DFT results

We ran PBEsol on Cs2BrCl [No. 123] and found that its average high-frequency dielectric constant is 3.074, its static refractive index n(0) averaged over directions is 1.753 and its birefringence Δn (n_e − n_o) is 0.003.
Measurements on BeTe (F-43m) find an electronic permittivity of 7 (zinc blende, 298 K, infrared reflection) and a refractive index of 2.65 (at 589 nm). We ran PW91 on B3 BeTe and found that its average high-frequency dielectric constant is 7.447, its static refractive index n(0) averaged over directions is 2.729 and its birefringence Δn (n_e − n_o) is 0.000.
We ran PBEsol on AlAgRbKF6 [No. 216] and found that its average high-frequency dielectric constant is 2.317, its static refractive index n(0) averaged over directions is 1.522 and its birefringence Δn (n_e − n_o) is 0.000.
Measurements on Li3N (P6/mmm) find a refractive index of 2.12 (at 589 nm). When α-Li3N is calculated with PBEsol (remark: doubtful), the average high-frequency dielectric constant is 6.005 and the static refractive index n(0) averaged over directions is 2.450.
When HfZrTi2O8 [Pm] is calculated with PBEsol, the average high-frequency dielectric constant is 3.654 and the static refractive index n(0) averaged over directions is 1.911.
We ran PBEsol on CsO [No. 71] and found that its average high-frequency dielectric constant is 3.289 and its static refractive index n(0) averaged over directions is 1.814.
When Sr3LiSbO6 [No. 167] is calculated with PBEsol, the average high-frequency dielectric constant is 3.708, the static refractive index n(0) averaged over directions is 1.926 and the birefringence Δn (n_e − n_o) is -0.024.
When MgCdZn2O4 [P3m1] is calculated with LDA (remark: doubtful), the average high-frequency dielectric constant is 5.387 and the static refractive index n(0) averaged over directions is 2.321.
When ScAlN2 [Cm] is calculated with r2SCAN, the average high-frequency dielectric constant is 5.438 and the static refractive index n(0) averaged over directions is 2.332.
We ran PBEsol on GaAlO3 [No. 6] and found that its average high-frequency dielectric constant is 3.786 and its static refractive index n(0) averaged over directions is 1.946.
When dolomite-type BaB2TiO6 [R-3] is calculated with PBE, the average high-frequency dielectric constant is 4.094, the static refractive index n(0) averaged over directions is 2.023 and the birefringence Δn (n_e − n_o) is -0.276.
We ran PBEsol on Mg2TiSnO6 [R3] and found that its average high-frequency dielectric constant is 4.393, its static refractive index n(0) averaged over directions is 2.096 and its birefringence Δn (n_e − n_o) is -0.214.
When Ga2PAs [No. 8] is calculated with PBEsol (remark: doubtful), the average high-frequency dielectric constant is 12.03 and the static refractive index n(0) averaged over directions is 3.469.
When MoHfO5 [No. 31] is calculated with PBEsol (remark: doubtful), the average high-frequency dielectric constant is 5.429.
Experiment gives WCaO4 (I41/a) an electronic permittivity of 3.75 (scheelite, along c), a refractive index of 1.94 (at 420 nm) and a size of the birefringence of 0.016 (scheelite, single crystal, at 589 nm). We ran PBE on WCaO4 [No. 88] and found that its average high-frequency dielectric constant is 3.758, its static refractive index n(0) averaged over directions is 1.939 and its birefringence Δn (n_e − n_o) is 0.016.
When CuAu-ordered AlGaAs2 is calculated with PBE (remark: doubtful), the average high-frequency dielectric constant is 11.74.
We ran PBEsol on InGaAl4P6 [C222] and found that its average high-frequency dielectric constant is 9.081 and its static refractive index n(0) averaged over directions is 3.013.
In experiments on Y2Si2O7 (phase not stated), the refractive index is 1.738 (at 589 nm, middle principal value). When β-Y2Si2O7 [No. 12] is calculated with PBEsol, the average high-frequency dielectric constant is 3.278 and the static refractive index n(0) averaged over directions is 1.810.
We ran PBE on Ti2Co2SbAs [P-4m2] (remark: doubtful) and found that its average high-frequency dielectric constant is 20.21 and its static refractive index n(0) averaged over directions is 4.495.
We ran PBEsol on In2AlGa3N6 [No. 157] (remark: doubtful) and found that its average high-frequency dielectric constant is 6.453 and its static refractive index n(0) averaged over directions is 2.540.
When RuSeTe [No. 31] is calculated with PBE (remark: doubtful), the average high-frequency dielectric constant is 20.28 and the static refractive index n(0) averaged over directions is 4.503.
Experiment gives LiTaO3 (R3c) an electronic permittivity of 4.527 (single crystal, along c, 300 K, polarized infrared reflectivity), a refractive index of 2.176 (single crystal, n0) and a size of the birefringence of 0.002 (stoichiometric, negative sign). When ilmenite-type LiTaO3 [R-3] is calculated with r2SCAN, the average high-frequency dielectric constant is 3.876, the static refractive index n(0) averaged over directions is 1.969 and the birefringence Δn (n_e − n_o) is -0.324.
When Zn5MgO6 [No. 157] is calculated with PBEsol (remark: doubtful), the average high-frequency dielectric constant is 4.641.
When NbTaLi2O6 [No. 146] is calculated with PBEsol, the average high-frequency dielectric constant is 5.314, the static refractive index n(0) averaged over directions is 2.305 and the birefringence Δn (n_e − n_o) is -0.002.
When TaAlPbBaO6 [No. 216] is calculated with PBEsol, the average high-frequency dielectric constant is 5.655, the static refractive index n(0) averaged over directions is 2.378 and the birefringence Δn (n_e − n_o) is 0.000.
When AlScGa4N6 [No. 8] is calculated with r2SCAN+D3(BJ), the average high-frequency dielectric constant is 5.397 and the static refractive index n(0) averaged over directions is 2.323.
When La2O2Te [No. 139] is calculated with PBEsol, the average high-frequency dielectric constant is 7.068, the static refractive index n(0) averaged over directions is 2.659 and the birefringence Δn (n_e − n_o) is -0.244.
When B3C6P2N [P1] is calculated with PBEsol, the average high-frequency dielectric constant is 7.570.
When LiCl (Fm-3m) is measured, the electronic permittivity is 2.78 and the refractive index is 1.662 (at 589 nm, 298 K). We ran RPBE+D3 on B1 LiCl and found that its average high-frequency dielectric constant is 2.902, its static refractive index n(0) averaged over directions is 1.703 and its birefringence Δn (n_e − n_o) is 0.000.
When TiBaO3 (Pm-3m) is measured, the refractive index is 2.4 (cubic, single crystal, approximate, above Curie point, interferometry). When TiBaO3 (P4mm) is measured, the electronic permittivity is 5.8 (from n squared) and the size of the birefringence is 0.064 (single crystal, at 600 nm). When cubic TiBaO3 [No. 221] is calculated with PBE, the average high-frequency dielectric constant is 6.751, the static refractive index n(0) averaged over directions is 2.598 and the birefringence Δn (n_e − n_o) is 0.000.
When RbO3I [R3m] is calculated with r2SCAN, the average high-frequency dielectric constant is 3.316, the static refractive index n(0) averaged over directions is 1.821 and the birefringence Δn (n_e − n_o) is -0.133.
When GaTlTe2 [No. 140] is calculated with PBE (remark: doubtful), the average high-frequency dielectric constant is 13.26 and the static refractive index n(0) averaged over directions is 3.641.